Simulation summary

Compound & Space group & Case & Theory & Remark & Result \\
\hline
gaseous GaMe2(NMe2) & - & name: (dimethylamido)dimethylgallium & G0W0@ωB97X-D3(BJ)//ωB97X-D3(BJ) & not checked against measurements & binding energy of occupied level 14 (counted from the highest, with levels of like energy grouped) 27.2 eV \\
one Ti adatom at the A step of Co(0001), the step with a square microfacet & - & - & transition-state theory on r²SCAN+rVV10 with RPBE's prefactor & this method missed its lab check on barriers & rate per path of hopping on the terrace (25 °C) 2e+10 s⁻¹; rate per path of hopping on the terrace (100 °C) 5.4e+10 s⁻¹ \\
unpassivated (010) face of β-Ga$_{2}$O$_{3}$ & - & ordered monolayer of the thiol C18H38S (R-SH → RS* + H*, R = octadecyl, H* on a surface anion), 4.37 molecules per nm², 3 per cell & r²SCAN+rVV10 on rev-vdW-DF2 geometries & this kind of calculation missed its lab check; such changes were mostly too negative & change in work function on coating (the step in the vacuum level, with no band bending) -1.58 eV \\
Zn-site Sn near the a-Al$_{2}$O$_{3}$/a-InGaZn$_{4}$O$_{7}$ interface & - & 2.7 Å into the amorphous InGaZn4O7 from interface 2, at a site bonded to 4 O & TASK & one site in one model; shallow levels aren't counted & stable charge with the Fermi level at the VBM of amorphous InGaZn4O7 2 e; stable charge with the Fermi level at the CBM of amorphous InGaZn4O7 0.00 e \\
the aqueous cleavage of the Si-O bond of Si(OSiH3)2F-OSiH3 (a cluster model of SiO2) by HF with H3O⁺ & - & 3 further explicit waters, etchant at 1 mol/L, its parts already together, associative path & ωB97M-V/SMD//B3LYP-D4 & this method missed its lab check & Gibbs energy of the third intermediate relative to the separated reactants (adduct, 25 °C) 49.6 kJ/mol \\
magnesium oxide & Fm-3m & titanium-hydrogen pair (Ti$_{\mathrm{Mg}}$–H$_{\mathrm{i}}$), charge +1, atom: Ti with 1 H at 1.56 Å and 6 O at 2.08 to 2.10 Å, part of the defect & PBEsol ΔSCF on r²SCAN geometries & such values missed their lab check, which had only other elements & core-level Ti 2p binding-energy shift (relative to Ti on Mg's site at charge +2) -1.77 eV \\
InAl$_{3}$As$_{4}$ & P-43m & hafnium at the aluminum position, an ordered alloy & HSE06 hybrid DFT & - & distance from the Hf atom to its nearest neighbour, As (charge +1) 2.60 Å; displacement of the Hf atom from the lattice site (charge +1) 0.02 Å; distance from the Hf atom to its nearest neighbour, As (charge 0) 2.61 Å; displacement of the Hf atom from the lattice site (charge 0) 0.01 Å \\
densified form of amorphous SiO$_{2}$ & - & reaction Si-O + NH3 → Si-NH2 + H-O of one molecule with one Si-O bond, lowest found in a search over such bonds & PBE0-D3(BJ) on r²SCAN+rVV10 geometries & the same calculation in r2SCAN+rVV10 missed its lab check on reaction energies; the glass is a bond-switching model & reaction energy (from the free gas and the empty glass, negative if favourable) -0.38 eV \\
interstitial hydrogen near the Al$_{2}$O$_{3}$/Ge(001) heterointerface & - & 3.9 Å into the Ge from interface 1, the upper (001) face of Ge against Al2O3, bonded to 2 Ge at charge +1, bonded to 1 Ge at charge -1 & HSE06 hybrid DFT & one site in one model; a metastable level; this method missed its lab check & vertical level above valence band of Ge (charge +1 to 0) 0.48 eV; relaxation energy after the vertical transition (charge +1 to 0) 0.08 eV; vertical level above valence band of Ge (charge 0 to +1) 0.32 eV; relaxation energy after the vertical transition (charge 0 to +1) 0.08 eV; mass-weighted displacement ΔQ between the charge states (+1/0) 1.8 amu^½ Å \\
indium zinc oxide (amorphous, 1 In per 5 Zn) & - & Zn atom (bonded to 4 O; 2.52 Å from the defect) at interstitial H (charge -1; as a hydroxyl; nearest metals Zn at 2.5 Å, Zn at 2.5 Å, Zn at 2.5 Å, Zn at 2.6 Å and Zn at 3.1 Å) & r2SCAN meta-GGA & not checked against measurements; a learned potential made the glass; it may ionize in a larger cell; metals trap two of the electrons, and in HSE06 such forms are almost never as stable as charge +1; without the cell's charged background, about 0.2 eV higher per unit of positive charge; with the core hole its sign may differ & initial-state Zn 1s binding-energy shift (relative to its element's mean in the defect-free film) 0.02 eV; initial-state Zn 1s binding-energy shift (relative to the same atom without the defect) 0.08 eV \\
the third transition state in the aqueous oxidation of the Ge-Si bond of Ge(SiH3)(OH)2-SiH3 (a cluster model of SiGe) by H2O2 & - & no further explicit waters, etchant at 1 mol/L, multistep oxidation; at this point: Ge-Si breaks & B3LYP-D4/C-PCM & - & Ge-Si distance (bond to the leaving group) 2.556 Å; magnitude of the imaginary frequency 152 cm-1 \\
amorphous InGaZnO4 with 6.9 OH per nm² & - & band of the O-H stretch of hydrogen-bonded OH bonded to Ga (one mode per cell) at the reacting site before the step O-HfCl3* + H2O → O-HfCl2(OH)* + HCl (earlier: HfCl4 binds at O-H and loses Cl as HCl), 1.2 nm² cell & r²SCAN+rVV10 & not checked against measurements; one small patch, and a learned potential made the glass; other bonds also changed, which the equation doesn't show & infrared intensity (per cell, field normal to the surface) 0.9 km/mol \\
Zn-site-doped ZnTe (F-43m) with 5.6×10²⁰ Cu atoms per cm³ (3.12% of that sublattice) & - & periodic array of neutral dopants, at the undoped r2SCAN+rVV10 lattice, no spin-orbit coupling & LAK on r²SCAN geometries & the same calculation in HSE06 missed its lab check & computed change in the band gap (undoped host with as many holes in jellium) 0.003 eV; rise of the absorption edge (undoped host with as many holes in jellium) 0.293 eV; optical effective mass (undoped host with as many holes in jellium) 0.530 m_e; unscreened plasma energy (undoped host with as many holes in jellium) 1.20 eV \\
β-Si3N4(0001) with 6.0 NH2 and 6.0 NH per nm² & - & reaction Al-N-H* + TaCl5 → Al-N-TaCl4* + HCl (next cycle's ligand exchange; following N-H* + AlMe3 → N-AlMe2* + CH4 and then N-AlMe2* + NH3 → N-AlMe(NH2)* + CH4 and then N-AlMe(NH2)* + NH3 → N-Al(NH2)2* + CH4; the grafted Al is bonded to one N and two NH2 of the surface), 1.50 nm² cell & r²SCAN+rVV10 & - & length of the new Ta-N bond in the product 1.91 Å \\
clean NiSi(010) slab (Miller indices referred to the Pnma cell with b shortest) & - & C atom (in C6H7; bonded to H and 2 C, and to Si of the surface) of reacted Pt(MeCp)Me3 (split into C2H6Pt (on Ni and Si), C6H7 (on Ni and Si) and CH3 (on Si)), coverage 0.89 per nm² & RPBE ΔSCF on r²SCAN+rVV10 geometries & not checked against measurements; the thin slab distorts; the surface is metastable, as it has a lower form; other products may be lower & core-level C 1s binding-energy shift (relative to C bonded to H, 2 C and Pt in gaseous Pt(MeCp)Me3, a mean over 2 such atoms, after adding the adsorbate-free surface's work function) -1.37 eV \\
zincite (zinc oxide) & - & lead at the zinc position, net spin 0 μB at charge +2 and 1 μB at charge +1 & DD-r²SCAN & such values missed their lab check & vertical emission energy if radiative (electron capture at charge +2) 0.98 eV; vertical photoionization energy (electron release from charge +1) 2.85 eV; vertical emission energy if radiative (hole capture at charge +1) 0.50 eV; vertical photoionization energy (hole release from charge +2) 2.37 eV \\
Cu on the Ti sublattice at the Σ5 symmetric tilt grain boundary with (310) boundary plane and [001] tilt axis in rock-salt TiN & - & substituting for Ti 0.1 Å from the boundary plane, one solute atom per 0.57 nm² & r2SCAN meta-GGA & not checked against measurements; the solute relaxes over 1 Å off that site & segregation energy from a substitutional site in bulk TiN (negative if bound) -0.31 eV \\
an O vacancy near the interface of SiO2 on Si0.75Ge0.25(110) strained to Si & - & 0.3 Å into the amorphous SiO2 from interface 1, at a site bonded to 2 Si, Fermi level at the VBM of Si0.75Ge0.25, against O2 molecules & r2SCAN meta-GGA & one site in one model; includes a wider rearrangement of the stack; not checked against measurements & formation energy (charge -1) 6.79 eV; formation energy (charge -2) 7.50 eV \\
reaction SiH4* → SiH3* + H* on Si-terminated CoSi2(111) precovered with 2.7 Me-amd per nm² & - & 1.49 nm² cell, Me-amd: N,N'-dimethylacetamidinate & RPBE//rev-vdW-DF2 & the layer rearranges into a lower form than its reference; the layer has a lower arrangement that the search missed; counts from the reactant's rearranged layer; the reactant is unbound in this method, so this means little & activation barrier from the adsorbed reactant 1.11 eV \\
polar Pca2₁ phase of HfO$_{2}$ with 6.25 cat.% La and 6.25 cat.% Nb & - & (001) film at -2% biaxial strain, one quasi-random Hf28La2Nb2O64 cell, uniform polarization reversal with oxygen crossing the cation planes, through Pbcm & DFT (PBEsol) & not checked against measurements & switching barrier 131.2 meV per formula unit; energy of the reversed state relative to the start, with the dopants left in place 1.5 meV per formula unit; spontaneous polarization (half the charge switched along c) 67.6 μC/cm² \\
indium gallium oxide (amorphous, 1 In per 5 Ga) & - & In atom (with a share of the trapped electrons; neighbours O at 2.09, 2.20 and 2.21 Å; nearest metal In at 2.80 Å; 2.71 Å from the defect) at interstitial H (charge -1; as a hydroxyl; nearest metals Ga at 2.3 Å, Ga at 2.6 Å, In at 2.7 Å, Ga at 2.8 Å and Ga at 3.1 Å) & r2SCAN meta-GGA & not checked against measurements; a learned potential made the glass; metals trap two of the electrons, and in HSE06 such forms are almost never as stable as charge +1; without the cell's charged background, about 0.2 eV higher per unit of positive charge; with the core hole its sign may differ & initial-state In 1s binding-energy shift (relative to its element's mean in the defect-free film) 0.04 eV; initial-state In 1s binding-energy shift (relative to the same atom without the defect) -0.12 eV \\
H$_{2}$O$_{2}$-induced oxidation in water of the Al–As linkage in an Al(OH)$_{2}$(H$_{2}$O)–AsH$_{2}$ cluster representing AlAs & - & 3 further explicit waters, etchant at 1 mol/L, multistep oxidation & ωB97M-V/SMD//B3LYP-D4 & this method missed its lab check; includes the metal's uptake of water; the metal may hold too few waters & Gibbs energy of the product complex relative to the separated reactants (25 °C) -396.7 kJ/mol \\
GaP(110) (clean surface) & - & reaction Zn(C2H5)2(g) → ZnC2H5* + C2H5* (dissociative adsorption; ZnC2H5 goes to the P atom and C2H5 to the Ga atom) at two bonded surface atoms (bare Ga and bare P), 1.25 nm² cell & r²SCAN+rVV10 & charges from the smooth valence density & total Bader charge of the atoms that came from the gas (with the products adsorbed) 0.04 e \\
InP & F-43m & Ni on In's site at the P core of the perfect 60° dislocation, Burgers vector 1/2⟨110⟩, line along ⟨110⟩, glide plane (111), core structure: glide set, with a 5/7 ring and a single period, one defect per 16.7 Å of line & r2SCAN meta-GGA & not checked against measurements; includes the potential of a charged line, which depends on the cell & transition level above the bulk valence band (+1/0, at the core) 0.84 eV \\